Task: estimate the SevenNet-0 (machine-learned potential) result for CuZr2H2 (I4/mmm, #139) (fixed Zr2PdH2 cell) (remark: without LO-TO splitting).
Answer: maximum zone-center phonon frequency (no LO-TO splitting) 953 cm⁻¹

Task: estimate the r2SCAN+D3(BJ) result for LaSc2LuO6 (P3m1) (remark: without LO-TO splitting).
Answer: maximum zone-center phonon frequency (no LO-TO splitting) 659 cm⁻¹

Q: What does r2SCAN meta-GGA give for Ti2LaKO6 (C2/m, #12) (+2% strain applied along the [010] axis) (remark: without LO-TO splitting)?
A: The maximum zone-center phonon frequency (no LO-TO splitting) is 839 cm⁻¹.

Task: estimate the PET-OMat-S (machine-learned potential) result for MgNi2IrB (P4/mmm, #123) (remark: without LO-TO splitting).
Answer: maximum zone-center phonon frequency (no LO-TO splitting) 710 cm⁻¹

Q: What does r2SCAN meta-GGA give for ZnPbF6 (R-3) (remark: without LO-TO splitting)?
A: The maximum zone-center phonon frequency (no LO-TO splitting) is 518 cm⁻¹.

Q: What does PET-OMat-S (machine-learned potential) give for In4PtIrSr2 (Amm2, #38) (fixed Sr2CoIrIn4 cell) (remark: without LO-TO splitting)?
A: The maximum zone-center phonon frequency (no LO-TO splitting) is 151 cm⁻¹.

Task: estimate the DFT (PBEsol) result for Ru2W2GeSi7 (P4mm, #99) (remark: without LO-TO splitting).
Answer: maximum zone-center phonon frequency (no LO-TO splitting) 436 cm⁻¹

Q: What does DFT (PBEsol) give for AlGaIn2P4 (Pm, #6) (remark: without LO-TO splitting)?
A: The maximum zone-center phonon frequency (no LO-TO splitting) is 417 cm⁻¹.

Q: What does MACE-MPA-0 (machine-learned potential) give for Cu2BiLaO2Te2 (P4mm, #99) (remark: without LO-TO splitting)?
A: The maximum zone-center phonon frequency (no LO-TO splitting) is 342 cm⁻¹.

Q: What does DFT (PBEsol) give for ZrGe (zirconium monogermanide) (Cmcm, #63) (remark: without LO-TO splitting)?
A: The maximum zone-center phonon frequency (no LO-TO splitting) is 255 cm⁻¹.

Q: What does r2SCAN meta-GGA give for Cu2BaS2 (I41/amd, #141) (-3% (001) biaxial strain, out-of-plane dimension fixed) (remark: without LO-TO splitting)?
A: The maximum zone-center phonon frequency (no LO-TO splitting) is 404 cm⁻¹.

Task: estimate the r2SCAN+D3(BJ) result for TiP2O6F2 (P-3m1) (+0.75% biaxial strain in the (0001) plane) (remark: without LO-TO splitting).
Answer: maximum zone-center phonon frequency (no LO-TO splitting) 1160 cm⁻¹

Q: What does r2SCAN meta-GGA give for Ga3Ba2Si (P6/mmm, #191) (remark: without LO-TO splitting)?
A: The maximum zone-center phonon frequency (no LO-TO splitting) is 312 cm⁻¹.

Task: estimate the r2SCAN meta-GGA result for PtTa (Cmcm, #63) (biaxial ε∥ = -3%, (010) plane) (remark: without LO-TO splitting).
Answer: maximum zone-center phonon frequency (no LO-TO splitting) 208 cm⁻¹

Task: estimate the MACE-MPA-0 (machine-learned potential) result for Nb2Fe (I4/mcm) (remark: without LO-TO splitting).
Answer: maximum zone-center phonon frequency (no LO-TO splitting) 256 cm⁻¹

Q: What does DFT (PBEsol) give for YN (yttrium mononitride) (P63/mmc, #194) (remark: without LO-TO splitting)?
A: The maximum zone-center phonon frequency (no LO-TO splitting) is 438 cm⁻¹.

Q: What does HSE06 hybrid DFT give for antiperovskite InSc3N (remark: without LO-TO splitting)?
A: The maximum zone-center phonon frequency (no LO-TO splitting) is 478 cm⁻¹.

Q: What does optB88-vdW give for orthorhombic GeS (Pnma) (remark: without LO-TO splitting)?
A: The maximum zone-center phonon frequency (no LO-TO splitting) is 311 cm⁻¹.

Task: estimate the PET-MAD-S 1.6 (machine-learned potential) result for MgPbF6 (Fm-3m) (remark: without LO-TO splitting).
Answer: maximum zone-center phonon frequency (no LO-TO splitting) 621 cm⁻¹

Q: What does DFT-LDA give for Hg3Ag (Cmmm) (remark: doubtful: it relaxed to a cell whose proportions differ from the given one's by over 8%; without LO-TO splitting)?
A: The maximum zone-center phonon frequency (no LO-TO splitting) is 176 cm⁻¹.

Q: What does SevenNet-l3i5 (machine-learned potential) give for SnPb4S3Se2 (Imm2, #44) (remark: without LO-TO splitting)?
A: The maximum zone-center phonon frequency (no LO-TO splitting) is 208 cm⁻¹.

Q: What does PET-OMat-S (machine-learned potential) give for Al3Rh2Mn (P4/mmm, #123) (fixed MnCo2Al3 cell) (remark: without LO-TO splitting)?
A: The maximum zone-center phonon frequency (no LO-TO splitting) is 433 cm⁻¹.

Task: estimate the DFT (PBEsol) result for SnAu4Mg3 (Im-3m, #229) (remark: without LO-TO splitting).
Answer: maximum zone-center phonon frequency (no LO-TO splitting) 235 cm⁻¹

Q: What does r2SCAN meta-GGA give for SnP3 (Pmm2) (on the lattice of SnAs3) (remark: without LO-TO splitting)?
A: The maximum zone-center phonon frequency (no LO-TO splitting) is 344 cm⁻¹.